Computed values

We ran r2SCAN + Boltzmann transport with electron-phonon scattering on B2 AgSc (Pm3̄m) (remark: this method missed its lab check) and found that its ρph(295 K) is 19.1 μΩ·cm and its electron mean free path at 295 K, ρλ/ρph is 5.15 nm. We ran r2SCAN + Boltzmann transport on orthorhombic MoB (remark: this method missed its lab check) and found that its electron-phonon resistivity at 295 K along [100] is 15.8 μΩ·cm, its electrical resistivity due to phonon scattering at 295 K, current along b is 12.3 μΩ·cm, its phonon-limited electrical resistivity along c at 295 K is 10.4 μΩ·cm and its ρph,avg at 295 K (average over directions) is 12.5 μΩ·cm. When InCd₃ (Pm3̄m) is calculated with RPBE + Boltzmann transport with electron-phonon scattering (remark: the same calculation in r2SCAN missed its lab check; the lattice has imaginary phonons at 295 K in one or more functionals), the ρph(295 K) is 14.2 μΩ·cm and the electron mean free path at 295 K, ρλ/ρph is 6.73 nm. When Rh₃ScC (Pm3̄m) is calculated with r2SCAN + Boltzmann transport with electron-phonon scattering (remark: this method missed its lab check; its Fermi surface is small, so slight doping could change this greatly), the ρph(295 K) is 83.6 μΩ·cm and the electron mean free path at 295 K, ρλ/ρph is 20.7 nm. We ran RPBE + Boltzmann transport on MoIr3 (P63/mmc) (remark: the same calculation in r2SCAN missed its lab check) and found that its electron-phonon resistivity at 295 K along [100] is 15.9 μΩ·cm, its phonon-limited electrical resistivity along c at 295 K is 15.4 μΩ·cm and its ρph,avg at 295 K (average over directions) is 15.7 μΩ·cm. When Hg₂Sr (P6/mmm) is calculated with RPBE + Boltzmann transport with electron-phonon scattering (remark: the same calculation in r2SCAN missed its lab check; the lattice has imaginary phonons at 295 K in one or more functionals), the electron-phonon resistivity at 295 K along [100] is 39.7 μΩ·cm, the phonon-limited electrical resistivity along c at 295 K is 37.7 μΩ·cm, the phonon-limited electrical resistivity at 295 K from the direction-averaged conductivity is 39.0 μΩ·cm and the electron mean free path at 295 K, ρλ/ρph is 4.39 nm. We ran PBEsol + Boltzmann transport with electron-phonon scattering on InAuLi₂ (F4̄3m) (remark: the same calculation in r2SCAN missed its lab check) and found that its ρph(295 K) is 8.70 μΩ·cm and its electron mean free path at 295 K, ρλ/ρph is 11.1 nm. We ran RPBE + Boltzmann transport on AgPt₅Si (P4/mmm) (remark: the same calculation in r2SCAN missed its lab check) and found that its electron-phonon resistivity at 295 K along [100] is 14.0 μΩ·cm, its phonon-limited electrical resistivity along c at 295 K is 17.6 μΩ·cm and its ρph,avg at 295 K (average over directions) is 15.1 μΩ·cm. When LuOs2Si2 (I4/mmm) is calculated with r2SCAN + SOC + Boltzmann transport (remark: the same calculation in r2SCAN missed its lab check), the electron-phonon resistivity at 295 K along [100] is 27.2 μΩ·cm, the phonon-limited electrical resistivity along c at 295 K is 22.1 μΩ·cm and the ρph,avg at 295 K (average over directions) is 25.3 μΩ·cm. When Sn₂Zr (Fddd) (axes a < b < c) is calculated with r2SCAN + Boltzmann transport with electron-phonon scattering (remark: this method missed its lab check), the electron-phonon resistivity at 295 K along [100] is 14.5 μΩ·cm, the electrical resistivity due to phonon scattering at 295 K, current along b is 17.3 μΩ·cm, the phonon-limited electrical resistivity along c at 295 K is 15.4 μΩ·cm, the phonon-limited electrical resistivity at 295 K from the direction-averaged conductivity is 15.7 μΩ·cm and the electron mean free path at 295 K, ρλ/ρph is 11.5 nm. When LaCu2 (P6/mmm) is calculated with RPBE + Boltzmann transport (remark: the same calculation in r2SCAN missed its lab check), the electron-phonon resistivity at 295 K along [100] is 16.2 μΩ·cm, the phonon-limited electrical resistivity along c at 295 K is 28.1 μΩ·cm and the ρph,avg at 295 K (average over directions) is 18.9 μΩ·cm. We ran RPBE + Boltzmann transport with electron-phonon scattering on Sr2N (R-3m) (remark: the same calculation in r2SCAN missed its lab check; without dispersion, so weakly bound layers or chains may lie too far apart) and found that its electron-phonon resistivity at 295 K along [100] is 8.18 μΩ·cm, its phonon-limited electrical resistivity along c at 295 K is 109 μΩ·cm, its phonon-limited electrical resistivity at 295 K from the direction-averaged conductivity is 11.8 μΩ·cm and its electron mean free path at 295 K, ρλ/ρph is 29.3 nm. We ran r2SCAN + Boltzmann transport with electron-phonon scattering on AuCd-type PtMo (axes b < a < c) (remark: this method missed its lab check) and found that its electron-phonon resistivity at 295 K along [100] is 15.8 μΩ·cm, its electrical resistivity due to phonon scattering at 295 K, current along b is 13.8 μΩ·cm, its phonon-limited electrical resistivity along c at 295 K is 32.3 μΩ·cm, its phonon-limited electrical resistivity at 295 K from the direction-averaged conductivity is 18.0 μΩ·cm and its electron mean free path at 295 K, ρλ/ρph is 5.55 nm. We ran r2SCAN + Boltzmann transport with electron-phonon scattering on CsCl-type LuHg (Pm-3m) (remark: this method missed its lab check) and found that its ρph(295 K) is 20.4 μΩ·cm and its electron mean free path at 295 K, ρλ/ρph is 5.86 nm. We ran r2SCAN + SOC + Boltzmann transport on CdPd (P4/mmm) (remark: the same calculation in r2SCAN missed its lab check) and found that its electron-phonon resistivity at 295 K along [100] is 4.40 μΩ·cm, its phonon-limited electrical resistivity along c at 295 K is 2.25 μΩ·cm and its ρph,avg at 295 K (average over directions) is 3.34 μΩ·cm. When GaPdLi₂ (F4̄3m) is calculated with RPBE + Boltzmann transport (remark: the same calculation in r2SCAN missed its lab check), the ρph(295 K) is 9.71 μΩ·cm, the ρph(373 K) is 12.5 μΩ·cm and the ρph(673 K) is 23.1 μΩ·cm. We ran r2SCAN + Boltzmann transport on AlWB MAB phase (remark: this method missed its lab check) and found that its electron-phonon resistivity at 295 K along [100] is 11.8 μΩ·cm, its electrical resistivity due to phonon scattering at 295 K, current along b is 56.0 μΩ·cm, its phonon-limited electrical resistivity along c at 295 K is 20.2 μΩ·cm and its ρph,avg at 295 K (average over directions) is 19.7 μΩ·cm. We ran RPBE + Boltzmann transport on Heusler AlHfNi₂ (Fm3̄m) (remark: the same calculation in r2SCAN missed its lab check; the mean free path is too short for Boltzmann transport to be reliable) and found that its ρph(295 K) is 36.2 μΩ·cm, its ρph(373 K) is 46.1 μΩ·cm and its ρph(673 K) is 81.9 μΩ·cm. When Ir is calculated with r2SCAN + SOC + Boltzmann transport, the ρph(295 K) is 5.33 μΩ·cm, the ρph(373 K) is 6.86 μΩ·cm and the ρph(673 K) is 12.7 μΩ·cm. When B2 ReTi is calculated with RPBE + Boltzmann transport (remark: the same calculation in r2SCAN missed its lab check), the ρph(295 K) is 6.66 μΩ·cm, the ρph(373 K) is 8.62 μΩ·cm and the ρph(673 K) is 16.1 μΩ·cm. We ran r2SCAN + Boltzmann transport with electron-phonon scattering on beta1-ZnNi (remark: this method missed its lab check) and found that its electron-phonon resistivity at 295 K along [100] is 4.91 μΩ·cm, its phonon-limited electrical resistivity along c at 295 K is 2.49 μΩ·cm, its phonon-limited electrical resistivity at 295 K from the direction-averaged conductivity is 3.71 μΩ·cm and its electron mean free path at 295 K, ρλ/ρph is 26.9 nm. When L10 ZnPt (P4/mmm) is calculated with r2SCAN + Boltzmann transport (remark: this method missed its lab check), the electron-phonon resistivity at 295 K along [100] is 3.60 μΩ·cm, the phonon-limited electrical resistivity along c at 295 K is 2.43 μΩ·cm and the ρph,avg at 295 K (average over directions) is 3.10 μΩ·cm. When rock-salt TaC is calculated with PBEsol + Boltzmann transport with electron-phonon scattering (remark: the same calculation in r2SCAN missed its lab check; the phonons aren't converged), the ρph(295 K) is 15.3 μΩ·cm and the electron mean free path at 295 K, ρλ/ρph is 4.54 nm. When PdCoP (P4/nmm) is calculated with r2SCAN + Boltzmann transport with electron-phonon scattering (remark: this method missed its lab check), the electron-phonon resistivity at 295 K along [100] is 25.1 μΩ·cm, the phonon-limited electrical resistivity along c at 295 K is 21.4 μΩ·cm, the phonon-limited electrical resistivity at 295 K from the direction-averaged conductivity is 23.7 μΩ·cm and the electron mean free path at 295 K, ρλ/ρph is 13.7 nm.